First-principles data

formula  space group  case  method  remark  result
CrFeBP  Pmn21  -  PET-OMat-S (machine-learned potential)  -  formation energy -0.21 eV/atom
Al5BSb6  P3m1  -  DFT-PBEsol  -  elastic constant C44 23.92 GPa; Poisson's ratio (Hill average) 0.280; Vickers hardness (empirical estimate) 4.446 GPa; longitudinal speed of sound in a polycrystal 4.669 km/s; transverse speed of sound in a polycrystal 2.581 km/s; elastic Debye temperature 283.9 K
HfZrO4  R-3m  -  DFT-PBEsol  -  volume 10.7 Å³/atom
In5AlP6  P-4m2  at 6 GPa  DFT-PBEsol  -  volume 22.8 Å³/atom
ScAlN2  P-4m2  -  GW (G0W0@PBE)  -  computed band gap 3.12 eV
AuB3P3  Pm  -  DFT-PBE  -  density of states within about 0.2 eV of the Fermi level 0.163 states/eV per atom
TaCr3Si4  R3  under uniaxial strain of +3% in the [0001] direction, other dimensions fixed  PET-OMat-S (machine-learned potential)  -  energy relative to the unstrained cell 11.42 meV/atom; uniaxial stress, positive in tension 8.917 GPa
Hf2ZrTiS8  P-42m  at a pressure of 5 GPa  DFT-PBE  doubtful  electron effective mass 0.59 m_e
ScInN2  P-1  -  r2SCAN+rVV10  -  computed band gap 1.68 eV
γ-HMnO2  P21/c  +2.25% shear strain between [100] and [010]  DFT (r2SCAN)  -  electron effective mass 1.55 m_e
FeSe  P4/nmm  uniaxially strained by -1.5% along [110]  rev-vdW-DF2  doubtful  lowest optical phonon at the zone centre (negative if imaginary) 139.5 cm⁻¹
PbTiO4  Cmmm  (001) biaxial strain, ε = +2.4%  PW91  -  electron effective mass 0.28 m_e